Calculated properties

[MACE-MPA-0 (machine-learned potential)] NbSi4C5 in P3m1 (remark: doubtful: the cell is unstable against strain in DFT): elastic stiffness constant C44 = 80.84 GPa, Hill-averaged Poisson ratio = 0.274, longitudinal wave velocity of the polycrystalline aggregate = 9.277 km/s, vt (polycrystal) = 5.178 km/s, Debye temperature derived from elastic moduli = 763.6 K
[HISS] LaAgZn2 intermetallic in #216: elastic stiffness constant C44 = 2.16 GPa, Hill-averaged Poisson ratio = 0.453, longitudinal wave velocity of the polycrystalline aggregate = 3.145 km/s, vt (polycrystal) = 0.919 km/s, Debye temperature derived from elastic moduli = 112.1 K
[PET-OMat-S (machine-learned potential)] In2Ga4P3Bi3 in #156: elastic stiffness constant C44 = 17.86 GPa, Hill-averaged Poisson ratio = 0.310, longitudinal wave velocity of the polycrystalline aggregate = 3.399 km/s, vt (polycrystal) = 1.783 km/s, Debye temperature derived from elastic moduli = 193.6 K
[PBEsol] YPd5Te (yttrium palladium telluride) in #123: elastic stiffness constant C44 = 57.07 GPa, Hill-averaged Poisson ratio = 0.374, longitudinal wave velocity of the polycrystalline aggregate = 4.363 km/s, vt (polycrystal) = 1.958 km/s, Debye temperature derived from elastic moduli = 251.8 K
[PET-MAD-S 1.6 (machine-learned potential)] Ag2CdGeTe4 in #82: elastic stiffness constant C44 = 18.19 GPa, Hill-averaged Poisson ratio = 0.363, longitudinal wave velocity of the polycrystalline aggregate = 3.193 km/s, vt (polycrystal) = 1.479 km/s, Debye temperature derived from elastic moduli = 155.6 K
[PET-MAD-S 1.6 (machine-learned potential)] MgCdSSe in P4/mmm: elastic stiffness constant C44 = 37.52 GPa, Hill-averaged Poisson ratio = 0.273, longitudinal wave velocity of the polycrystalline aggregate = 4.971 km/s, vt (polycrystal) = 2.778 km/s, Debye temperature derived from elastic moduli = 335.9 K
[r2SCAN] In3PAsSb in #156: elastic stiffness constant C44 = 23.60 GPa, Hill-averaged Poisson ratio = 0.294, calculated Vickers hardness (empirical relation) = 3.923 GPa, longitudinal wave velocity of the polycrystalline aggregate = 4.089 km/s, vt (polycrystal) = 2.208 km/s, Debye temperature derived from elastic moduli = 236.9 K
[PET-OMat-S (machine-learned potential)] MgCd3Zn3Se7 in R3m: elastic stiffness constant C44 = 16.56 GPa, Hill-averaged Poisson ratio = 0.323, longitudinal wave velocity of the polycrystalline aggregate = 3.856 km/s, vt (polycrystal) = 1.970 km/s, Debye temperature derived from elastic moduli = 219.8 K
[PBEsol] NiGaAs (nickel gallium arsenide) in #216: elastic stiffness constant C44 = 37.29 GPa, direction-averaged Drude plasma frequency = 5.288 eV, ρ0λ averaged over transport directions = 12.73 10⁻¹⁶ Ω m², Hill-averaged Poisson ratio = 0.374, longitudinal wave velocity of the polycrystalline aggregate = 4.754 km/s, vt (polycrystal) = 2.135 km/s
[MACE-MPA-0+D3(BJ) (machine-learned potential)] SrRhO6I in #149: elastic stiffness constant C44 = 32.73 GPa, Hill-averaged Poisson ratio = 0.305, longitudinal wave velocity of the polycrystalline aggregate = 5.020 km/s, vt (polycrystal) = 2.659 km/s, Debye temperature derived from elastic moduli = 363.6 K
[MACE-MPA-0 (machine-learned potential)] MgYNO in P4/mmm: elastic stiffness constant C44 = 115.8 GPa, Hill-averaged Poisson ratio = 0.205, longitudinal wave velocity of the polycrystalline aggregate = 8.119 km/s, vt (polycrystal) = 4.948 km/s, Debye temperature derived from elastic moduli = 696.8 K
[PET-OMat-S (machine-learned potential)] CaScCo2Pb2 intermetallic in #164: elastic stiffness constant C44 = 33.24 GPa, Hill-averaged Poisson ratio = 0.271, longitudinal wave velocity of the polycrystalline aggregate = 3.594 km/s, vt (polycrystal) = 2.014 km/s, Debye temperature derived from elastic moduli = 240.1 K
[SevenNet-0 (machine-learned potential)] Cs3AsO4 in P63: elastic stiffness constant C44 = 6.84 GPa, Hill-averaged Poisson ratio = 0.335, longitudinal wave velocity of the polycrystalline aggregate = 2.078 km/s, vt (polycrystal) = 1.036 km/s, Debye temperature derived from elastic moduli = 110.0 K
[SevenNet-l3i5 (machine-learned potential)] Zr2WNi intermetallic in #123: elastic stiffness constant C44 = 23.07 GPa, Hill-averaged Poisson ratio = 0.423, longitudinal wave velocity of the polycrystalline aggregate = 4.424 km/s, vt (polycrystal) = 1.612 km/s, Debye temperature derived from elastic moduli = 209.1 K
[MACE-MPA-0 (machine-learned potential)] TiTa4 intermetallic in #166: elastic stiffness constant C44 = 23.54 GPa, Hill-averaged Poisson ratio = 0.421, longitudinal wave velocity of the polycrystalline aggregate = 3.779 km/s, vt (polycrystal) = 1.395 km/s, Debye temperature derived from elastic moduli = 180.1 K
[PBEsol] InSbSe2 in #166: elastic stiffness constant C44 = 41.58 GPa, Hill-averaged Poisson ratio = 0.294, longitudinal wave velocity of the polycrystalline aggregate = 3.489 km/s, vt (polycrystal) = 1.883 km/s, Debye temperature derived from elastic moduli = 211.2 K
[PBEsol] Zr2RuRh in Fm-3m: elastic stiffness constant C44 = 57.90 GPa, direction-averaged Drude plasma frequency = 5.132 eV, ρ0λ averaged over transport directions = 9.319 10⁻¹⁶ Ω m², Hill-averaged Poisson ratio = 0.393, longitudinal wave velocity of the polycrystalline aggregate = 5.126 km/s, vt (polycrystal) = 2.155 km/s
[SevenNet-l3i5 (machine-learned potential)] Ba2CuO2F2 in #139: elastic stiffness constant C44 = 25.37 GPa, Hill-averaged Poisson ratio = 0.296, longitudinal wave velocity of the polycrystalline aggregate = 4.599 km/s, vt (polycrystal) = 2.477 km/s, Debye temperature derived from elastic moduli = 323.1 K
[HISS] HfIrCuAl in F-43m: elastic stiffness constant C44 = 65.85 GPa, Hill-averaged Poisson ratio = 0.382, longitudinal wave velocity of the polycrystalline aggregate = 4.505 km/s, vt (polycrystal) = 1.970 km/s, Debye temperature derived from elastic moduli = 267.1 K
[MACE-MPA-0 (machine-learned potential)] NiCuTe (nickel copper telluride) in #129: elastic stiffness constant C44 = 18.41 GPa, Hill-averaged Poisson ratio = 0.385, longitudinal wave velocity of the polycrystalline aggregate = 3.255 km/s, vt (polycrystal) = 1.408 km/s, Debye temperature derived from elastic moduli = 187.0 K
[SevenNet-l3i5 (machine-learned potential)] Pb4CoCuAg2N2 in #139: elastic stiffness constant C44 = 1.25 GPa, Hill-averaged Poisson ratio = 0.415
[PET-OMat-S+D3(BJ) (machine-learned potential)] LiAlS2 (lithium aluminum sulfide) in #122: elastic stiffness constant C44 = 37.12 GPa, Hill-averaged Poisson ratio = 0.300, longitudinal wave velocity of the polycrystalline aggregate = 6.264 km/s, vt (polycrystal) = 3.349 km/s, Debye temperature derived from elastic moduli = 416.3 K
[PET-MAD-S 1.6 (machine-learned potential)] CsRbNa2S2 (cesium rubidium sodium sulfide) in #99: elastic stiffness constant C44 = 10.63 GPa, Hill-averaged Poisson ratio = 0.276, longitudinal wave velocity of the polycrystalline aggregate = 3.547 km/s, vt (polycrystal) = 1.974 km/s, Debye temperature derived from elastic moduli = 213.4 K
[PET-OMAD-S (machine-learned potential)] Ca2Zn2SiAs in P-6m2: elastic stiffness constant C44 = 32.23 GPa, Hill-averaged Poisson ratio = 0.234, longitudinal wave velocity of the polycrystalline aggregate = 4.925 km/s, vt (polycrystal) = 2.903 km/s, Debye temperature derived from elastic moduli = 348.1 K